Calculated properties

compound  space group  theory  result
PbNi2V2O8 (lead nickel vanadate)  R-3  r2SCAN+U  density 5.89 g/cm³; energy above competing phases 37 meV/atom
Ca3Cu4WO8  C2/m  DFT-HSE06  calculated least direct gap 2.50 eV; density 4.86 g/cm³
RbIn2Te4  P-1  r2SCAN+rVV10  volume 39.7 Å³ per atom
(100)-oriented Ra2Hf6N9 surface  P-1  DFT-r2SCAN  work function 2.65 eV
La8LuSc7SbAsSe12S8Br2  P1  DFT-r2SCAN  formation energy -2.16 eV per atom
Cu7Se4  P-3m1  PET-MAD corrected by r2SCAN, by classical dynamics  log tracer diffusion coefficient of Cu (or its upper limit) at 600 K in the perfect crystal -5.30 log₁₀ of cm²/s
(010)-oriented Lu5Sc5Ir8Si20 surface  Amm2  DFT-r2SCAN  adsorption energy of H by r2SCAN -0.70 eV; adsorption energy of CO by r2SCAN -1.90 eV; adsorption energy of H less that of CO by r2SCAN 1.20 eV
CsCuWS4  I-4  HSE06+D3  magnetic moment 0.00 μB per atom